{"formula": "CsMg4SbAs2", "sg": "P4/mmm", "xc": "DFT-PBEsol", "energy of formation [eV per atom]": -0.58}
{"formula": "Na2LiPSe4", "sg": "I-4", "xc": "DFT-HSE06", "mean electron mass [electron masses]": 0.68}
{"formula": "Au2AsSe", "sg": "No. 166", "xc": "BLYP", "density of states within about 0.2 eV of the Fermi level [states/eV per atom]": 0.461, "mean Fermi velocity [10⁵ m/s]": 8.116}
{"formula": "cubic BaZrO3", "sg": "Pm-3m", "case": "-3% biaxial strain in the (110) plane, other dimensions held", "xc": "DFT-PBEsol", "mean electron mass [electron masses]": 0.46}